zinc-blende ZnSe
functional: r2SCAN's bands and phonons, by Fröhlich's formula
Fröhlich coupling α of the more strongly coupled carrier, with r2SCAN's phonons: 0.9

Cu11KO16P4 (No. 8)
functional: r2SCANh
computed band gap: 1.51 eV

CSn3Zr5 (11-20) surface (No. 193)
functional: r2SCAN+rVV10
work function: 4.49 eV

TaV2 (No. 139)
functional: r2SCAN meta-GGA
largest atomic moment: 1.23 μB
magnetisation: 0.00 T
size of the spin polarisation at Fermi level: 0.00 %
lead of parallel spins over the best other order: -35 meV per magnetic atom

AgGa3Y3 (20-1) surface (No. 12)
functional: r2SCAN meta-GGA
work function: 3.13 eV

Mg2MnO6W (No. 146)
functional: r2SCAN+rVV10
density: 5.96 g/cm³
energy above competing phases: 17 meV/atom
cohesive energy: 5.86 eV/atom

KZrS2F (P21/m)
functional: r2SCAN meta-GGA
energy of formation: -2.39 eV/atom

Sc2Se4Si (No. 227)
functional: the study of doping limits (r2SCAN+rVV10, against HSE06's band edges)
n-type doping limit below the conduction-band bottom: 1.32 eV
p-type doping limit above the valence-band top: 0.96 eV